DFT results

Within r²SCAN, TlZr2O2 (I4/mmm) is found to have a shear modulus of 65 GPa and a Young's modulus E of 168 GPa.
Cu2LaPd (#51) was studied in r2SCAN+rVV10, where its shear modulus equals 25 GPa and its Young's modulus E equals 70 GPa.
As4Si3 (#215) was studied in r²SCAN, where its shear modulus equals 46 GPa and its Young's modulus E equals 113 GPa.
Within r²SCAN, Mn4PtRh3 (#123) is found to have a shear modulus of 91 GPa and a Young's modulus E of 231 GPa.
Fe2MoAl (Fm-3m) was studied in r²SCAN, where its shear modulus equals 94 GPa and its Young's modulus E equals 236 GPa.
Within r2SCAN+U, CaFeO(AsO4) (P212121) is found to have a shear modulus of 47 GPa and a Young's modulus E of 119 GPa.
VH (Cccm) was studied in r²SCAN, where its shear modulus equals 74.4 GPa and its Young's modulus E equals 184 GPa.
Ba2MoO4 (#139) was studied in r²SCAN, where its shear modulus equals 59 GPa and its Young's modulus E equals 153 GPa.
GeSb2Ti5 (#140) was studied in r²SCAN, where its shear modulus equals 71 GPa and its Young's modulus E equals 180 GPa.
C2SiZr3 (#194) was studied in r²SCAN, where its shear modulus equals 120.2 GPa and its Young's modulus E equals 294 GPa.
Heusler AlNi2V was studied in r²SCAN, where its shear modulus equals 64 GPa and its Young's modulus E equals 175 GPa.
Within r²SCAN, SrMnGe (P4/nmm) is found to have a shear modulus of 31 GPa and a Young's modulus E of 71 GPa.